Calculated properties

PET-OMAD-S (machine-learned potential) run on PbSiGe6 in I-4, tetragonal, +2% (001) biaxial strain finished: volume per atom = 24.8 Å3/atom
DFT (r2SCAN) run on HfNi2As2 in P-3m1, trigonal finished: volume per atom = 15.8 Å3/atom
optB86b-vdW run on SnPb3Se2Te2 in Fmm2, orthorhombic finished: volume per atom = 31.8 Å3/atom
HSE06+D3(BJ) run on ordered Hf0.5Zr0.5SSe in P1, triclinic finished: volume per atom = 22.3 Å3/atom
DFT (LDA) run on BaMgGa2Al in I-4m2, tetragonal finished: volume per atom = 22.6 Å3/atom
B3PW91 run on FrMgI3 in P63/mmc finished: volume per atom = 44.4 Å3/atom
DFT (r2SCAN) run on Zr3TiN2 in Amm2 finished: volume per atom = 15.2 Å3/atom
DFT (LDA) run on Sb2Al3As5 in I-4m2, tetragonal, pressurized to 3 GPa finished: volume per atom = 24.2 Å3/atom
DFT (r2SCAN) run on ordered ScOCl0.5I0.5 in P4mm, tetragonal finished: volume per atom = 19.2 Å3/atom
hybrid DFT (HSE06) run on CuF3 (copper(III) fluoride) in P6_322, hexagonal finished: volume per atom = 11.0 Å3/atom
vdW-DF-cx run on RaBaSe2 in R-3m, rhombohedral finished: volume per atom = 37.0 Å3/atom
DFT (PBEsol) run on Al3BP3As in Pmm2, orthorhombic, -1% (001) biaxial strain finished: volume per atom = 18.3 Å3/atom